First-principles data

Q: What does r2SCAN+D3(BJ) give for trigonal ordered GaSe₀.₅S₀.₅ (#156) (+1.5% uniaxial strain along [1-100])?
A: The computed smallest direct gap is 1.643 eV.

Task: estimate the WC result for rhombohedral MgHfN₂ (#166).
Answer: computed smallest direct gap 2.251 eV

Task: estimate the HSE06 result for NaLi3Sr2S4 (Cm).
Answer: computed smallest direct gap 4.482 eV

Q: What does r2SCAN+SOC give for tetragonal CuHg₂AlS₄ (#121) (on the lattice of CuHg2AlSe4) (remark: doubtful: the gap is so narrow that the bands may be crossed or inverted)?
A: The computed smallest direct gap is 0.044 eV.

Q: What does HSE06 give for orthorhombic SrPdPt₂O₆ (#65) (+4.5% biaxial strain in the (100) plane) (remark: doubtful)?
A: The computed smallest direct gap is 1.245 eV.

Task: estimate the M06 result for wolframite-type GaNbO₄.
Answer: computed smallest direct gap 5.645 eV

Q: What does HSE06 give for rhombohedral GaSiP (#160)?
A: The computed smallest direct gap is 2.088 eV.

Q: What does r2SCAN+D4 give for tetragonal BaSrSbF (#129)?
A: The computed smallest direct gap is 1.300 eV.